First-principles data

Crystal & Symmetry & Functional & Net magnetic moment [μB per atom] \\
\hline
CaHg$_{2}$O$_{2}$ & P6$_{3}$/mmc & r2SCAN & 0.00 \\